Calculated properties

[r2SCAN+rVV10] bare Ge(100) slab with p(2×2) dimer buckling, Cl atom (bonded to Ge of the surface) of reacted Si2Cl6 (split into Cl5Si2 (on Ge) and Cl (on Ge)), coverage 0.78 per nm² (remark: other products may be lower): bond length Cl-Ge (to the surface) = 2.20 Å, height above the adsorbate-free surface's top heavy atom = 1.5 Å